At the rev-vdW-DF2 level, S (Pnnm) shows a structural energy difference relative to the R-3 form of -18.18 meV/atom.

At the LDA level, AlGaB2N4 (Amm2) (-2% uniaxial strain along [001]) shows a hole effective mass mh* harmonically averaged over directions of 0.627 m₀.

According to HSE06, a 2D slab of BiSbSe3 (+1% biaxial strain in its plane) has a computed lowest direct band-gap energy E_dir of 1.458 eV.

At the LDA level, rhombohedral GeTe (+2.25% biaxial strain in the (0001) plane, other dimensions held) shows an E(ε) − E(0) of 9.715 meV/atom and a mean in-plane normal stress in the tension-positive convention of 2.800 GPa.

At the rev-vdW-DF2 level, GaB5N3P3 (P-6m2) shows a heat of formation of 0.14 eV atom⁻¹.

At the PBE+D3(BJ) level, Zn2MgO3 (No. 36) (Cmc21 order with 44% unlike pairs) (remark: doubtful: it includes the strain energy of another functional's geometry) shows a heat of formation of -1.81 eV atom⁻¹.

According to r²SCAN, V5CN4 (No. 166) (at 6 GPa) has a volume change of -1.748 %.

According to LDA, a 2D slab of GaSbSTe2 has a wavenumber of the lowest-lying optical phonon at the Brillouin zone centre (negative if imaginary) of -36.02 cm⁻¹.